Simulation summary

r2SCAN predicts that CaPd2Au5 (Pbam, No. 55) has a mean interband ε2 from 800 to 2500 nm of 39.
r2SCAN gives Sc6GaAs2 (P-62m) a mean interband ε2 from 800 to 2500 nm of 19.
r2SCAN predicts that MgPd3Au2 (P-62m, No. 189) has a mean interband ε2 from 800 to 2500 nm of 31.
r2SCAN gives Mg2AgAu5 (I4/mmm, No. 139) a mean interband ε2 from 800 to 2500 nm of 15.
r2SCAN gives CoNi2Pd (P4/mmm) a mean interband ε2 from 800 to 2500 nm of 52.
r2SCAN predicts that SrCu3As2 (C2/m, No. 12) has a mean interband ε2 from 800 to 2500 nm of 14.
r2SCAN gives Ca4Hg3Sb (I4/mmm, No. 139) a mean interband ε2 from 800 to 2500 nm of 31.
r2SCAN predicts that Ti2SnP (R3m, No. 160) has a mean interband ε2 from 800 to 2500 nm of 27.
r2SCAN gives Zr2TiZnC (P4/mmm, No. 123) a mean interband ε2 from 800 to 2500 nm of 21.
r2SCAN gives HfTaV2Ge2 (P4mm, No. 99) a mean interband ε2 from 800 to 2500 nm of 41.
r2SCAN predicts that NiRhSi (Pnma, No. 62) has a mean interband ε2 from 800 to 2500 nm of 32.
r2SCAN predicts that HfCu3Si2 (C2/m, No. 12) has a mean interband ε2 from 800 to 2500 nm of 31.